Simulation summary

Calculations on tetragonal gadolinium orthovanadate (space group #141) (gap: HSE06, wavelength: 229, period: 92, width: 28, height: 138) with Meep, on r2SCAN with the gap of HSE06 yield a wire-grid extinction ratio at 229 nm of 18.1 dB and a wire-grid transmittance at 229 nm of 51 %.